DFT results

According to r2SCAN+rVV10, Li2HfS3 (space group R-3) has a V/N of 17.5 Å^3/atom. At the DFT-r2SCAN level, orthorhombic SrSnGe (space group Cmcm, #63) shows a crystallographic density D$_x$ of 5.21 g/cm^3, an energy relative to competing phases of 139 meV atom⁻¹, an atomization energy per atom of 3.43 eV atom⁻¹ and an electronic density of states at the Fermi level N(E$_F$) of 0.51 per eV per atom. According to BEEF-vdW, rhombohedral Na$_2$Ca$_2$I$_3$Br$_3$ (space group R3, #146) has a V/N of 36.8 Å^3/atom. According to DFT-HSE06, pyrite-type RuS2 (space group Pa-3) has a calculated E$_g$ of 1.73 eV. In the lab, it shows a band gap of 1.4 eV.